[PBEsol] Mg4TaNbN6 in Cm: directional harmonic mean hole mass ⟨1/mh*⟩⁻¹ = 1.817 m0, Voigt–Reuss–Hill shear modulus = 43.10 GPa, Hill-averaged Young's modulus = 114.9 GPa, frequency of the highest optical mode at Γ in the computed cell = 838.0 cm^-1, νH = 0.333, longitudinal sound velocity vl (polycrystalline) = 5.976 km/s